Calculated properties

## SbF3 [Ama2, No. 40], at a pressure of 1.5 GPa
r2SCAN+D3(BJ) results
remark: without LO-TO splitting
highest-frequency Γ mode without LO–TO splitting: 573 cm^-1

## ZnSb2S [R3m, No. 160]
PET-MAD-S 1.6+D3(BJ) (machine-learned potential) results
frequency of the highest optical mode at Γ in the computed cell: 340.6 cm^-1